DFT results

[r2SCAN] Zr4C3O in Cmmm, orthorhombic: bulk elastic modulus = 227 GPa